First-principles data

At the HSE06 level, Zr<sub>3</sub>GeO (100) (Cmcm) (7.0 Å thick layer) shows a computed energy gap of 0.00 eV.

According to vdW-DF-cx, ZrTi<sub>3</sub>Nb<sub>3</sub> (P2<sub>1</sub>/m) has a computed energy gap of 0.00 eV.